Computed values

1. wurtzite cadmium(II) selenide, La_Cd: DD-RSH-CAM minimum La–Se interatomic distance in charge state +1 2.85 Å, Δr(La) from the lattice site, q = +1 0.46 Å